GaAlTe2 in I4/mcm by MACE-MPA-0 (machine-learned potential) → lowest zone-centre optic mode frequency (negative when imaginary) -42.18 1/cm
tetragonal AuGaS$_2$ in I$\bar{4}$2d by DFT (PBEsol) → lowest zone-centre optic mode frequency (negative when imaginary) -39.54 1/cm
Sr2Pt3AuSn4 in P-4m2 by PET-OMat-S (machine-learned potential) → lowest zone-centre optic mode frequency (negative when imaginary) -34.94 1/cm
SrSnSe2 in P4/mmm by DFT (PBEsol) → lowest zone-centre optic mode frequency (negative when imaginary) -50.70 1/cm
hexagonal Sr$_2$NiAu in P6$_3$/mmc by DFT (PBEsol) → lowest zone-centre optic mode frequency (negative when imaginary) 14.09 1/cm
SnSiO3 in Cmcm by SevenNet-l3i5 (machine-learned potential) → lowest zone-centre optic mode frequency (negative when imaginary) 69.87 1/cm
tetragonal Pb$_2$SnMg$_2$Se$_5$ in I4mm by PET-OMat-S (machine-learned potential) → lowest zone-centre optic mode frequency (negative when imaginary) -66.09 1/cm
Sr2Y2CuAgO8 in Amm2 by MACE-MPA-0 (machine-learned potential) → lowest zone-centre optic mode frequency (negative when imaginary) -174.8 1/cm
rhombohedral NiCo$_2$TiO$_6$ in R3 by PET-OMat-S (machine-learned potential) → lowest zone-centre optic mode frequency (negative when imaginary) 209.8 1/cm
HfTiMo2Si8 in P2 by SevenNet-0 (machine-learned potential) → lowest zone-centre optic mode frequency (negative when imaginary) 71.69 1/cm
VNi2Si2 in I4/mmm by SevenNet-l3i5 (machine-learned potential) → lowest zone-centre optic mode frequency (negative when imaginary) 92.65 1/cm
tetragonal TiCu$_2$Al$_5$ in I4/mmm by HSE12 → lowest zone-centre optic mode frequency (negative when imaginary) 132.3 1/cm
trigonal GaSnO$_3$ in P$\bar{3}$1m by SevenNet-0 (machine-learned potential) → lowest zone-centre optic mode frequency (negative when imaginary) 109.9 1/cm
triclinic SrCaPb$_4$O$_{10}$ in P1 by MACE-MPA-0 (machine-learned potential) → lowest zone-centre optic mode frequency (negative when imaginary) 51.05 1/cm
tetragonal Cs$_3$MoO$_8$ in I$\bar{4}$2m by PET-OMat-S (machine-learned potential) → lowest zone-centre optic mode frequency (negative when imaginary) 45.22 1/cm
hexagonal Ti$_2$RuC in P6$_3$/mmc by PET-OMat-S (machine-learned potential) → lowest zone-centre optic mode frequency (negative when imaginary) 46.27 1/cm
tetragonal CuSiP$_2$ in I$\bar{4}$2d by PET-OMAD-S (machine-learned potential) → lowest zone-centre optic mode frequency (negative when imaginary) 90.72 1/cm
rhombohedral SrMg$_2$Bi$_2$O$_8$ in R$\bar{3}$ by MACE-MPA-0 (machine-learned potential) → lowest zone-centre optic mode frequency (negative when imaginary) -104.0 1/cm
orthorhombic Ti$_2$ZrPd$_4$Ge$_2$Si$_2$ in Immm by PET-OMat-S (machine-learned potential) → lowest zone-centre optic mode frequency (negative when imaginary) 79.25 1/cm
monoclinic Y$_4$SnGeSe$_2$ in P2/m by PET-OMAD-S (machine-learned potential) → lowest zone-centre optic mode frequency (negative when imaginary) 74.88 1/cm
monoclinic Cs$_2$UO$_2$I$_4$ in C2/m by DFT (PBEsol) → lowest zone-centre optic mode frequency (negative when imaginary) 28.03 1/cm
rhombohedral CsBrF$_2$ in R$\bar{3}$m by PET-MAD-S 1.6 (machine-learned potential) → lowest zone-centre optic mode frequency (negative when imaginary) 57.43 1/cm
tetragonal BaCaBi in P4/nmm by hybrid DFT (HSE06) → lowest zone-centre optic mode frequency (negative when imaginary) 28.13 1/cm
TiSn3S6Se2 in C2 by PET-OMat-S (machine-learned potential) → lowest zone-centre optic mode frequency (negative when imaginary) 48.73 1/cm
AgCuS in Cmcm, -3% biaxial strain in the (001) plane by DFT (PBEsol) → lowest zone-centre optic mode frequency (negative when imaginary) 35.12 1/cm
tetragonal ScCu$_2$O$_4$ in I4$_1$/a by SevenNet-l3i5 (machine-learned potential) → lowest zone-centre optic mode frequency (negative when imaginary) 145.2 1/cm
FeRh2In in P4/mmm by PET-OMat-S (machine-learned potential) → lowest zone-centre optic mode frequency (negative when imaginary) 124.5 1/cm
SnS2, sheet, -2.4% biaxial strain in its plane by PET-OMAD-S (machine-learned potential) → lowest zone-centre optic mode frequency (negative when imaginary) 194.8 1/cm
tetragonal SrPt$_2$GaAl in I$\bar{4}$m2 by DFT (PBEsol) → lowest zone-centre optic mode frequency (negative when imaginary) 93.14 1/cm
rhombohedral TiNbMo$_2$O$_6$ in R3 by PET-OMat-S (machine-learned potential) (remark: doubtful: it relaxed to a cell whose proportions differ from the given one's by over 8%) → lowest zone-centre optic mode frequency (negative when imaginary) 138.1 1/cm
tetragonal PbSnZnSe$_3$ in I4mm by SevenNet-0 (machine-learned potential) → lowest zone-centre optic mode frequency (negative when imaginary) -106.2 1/cm
tetragonal Sc$_4$Rh$_8$Zn$_2$InGa in I4/mmm by PET-OMat-S (machine-learned potential) → lowest zone-centre optic mode frequency (negative when imaginary) 100.7 1/cm